First-principles data

We ran HSE06 hybrid DFT on rock-salt YN (Fm-3m) (+1.5% uniaxial strain along [001], other dimensions held) and found that its computed band-gap energy is 1.08 eV. Experiment gives unstrained YN (Fm-3m) a band gap of 1.5 eV. When Ba3SrPo4 (Pm-3m) is calculated with HSE06 hybrid DFT, the computed band-gap energy is 2.13 eV.